Computed values

| Formula | Case | Functional | Remark | Result |
|---|---|---|---|---|
| Cl-covered Si(001)-2×1, strained by −3.0% in its plane | reaction SiCl2(g) + Cl* → SiCl3* (insertion in a surface bond) at a surface Si atom, 2.22 nm² cell | transition-state theory on HSE06-D3(BJ)//r2SCAN+rVV10 | not checked against measurements | log rate (base 10, s⁻¹ per free site) with the gas at 1 Torr as the initial state, at 400 °C 0.0; log rate (base 10, s⁻¹ per free site) with the gas at 1 Torr as the initial state, at 600 °C 0.3; log rate (base 10, s⁻¹ per free site) with the gas at 1 Torr as the initial state, at 800 °C 0.5; log rate (base 10, s⁻¹ per free site) with the gas at 1 Torr as the initial state, at 1000 °C 0.7; log10 of the surface reaction rate constant in s⁻¹, starting from the adsorbed state, at 400 °C 8.2; log10 of the surface reaction rate constant in s⁻¹, starting from the adsorbed state, at 600 °C 8.9 |
| α-cristobalite SiO2(101) with 4.9 F per nm² | ligand transfer F* + SiCl3(CH3) → Cl* + SiFCl2(CH3), which hands Cl to a top Si atom (originally bonded to 3 O and 1 F), 1.63 nm² cell | transition-state theory on ωB97M-V//r2SCAN+rVV10 with a CCSD(T) cluster correction | r2SCAN+rVV10 missed its lab check on barriers | lg(r/s⁻¹) per free surface site at 150 °C, starting from the gas at a pressure of 1 Torr -22.4; lg(r/s⁻¹) per free surface site at 250 °C, starting from the gas at a pressure of 1 Torr -18.0; lg(r/s⁻¹) per free surface site at 350 °C, starting from the gas at a pressure of 1 Torr -15.0; log10 of the surface reaction rate constant in s⁻¹ at 150 °C, from the adsorbed state -15.1; log10 of the surface reaction rate constant in s⁻¹ at 250 °C, from the adsorbed state -10.0; log10 of the surface reaction rate constant in s⁻¹ at 350 °C, from the adsorbed state -6.5 |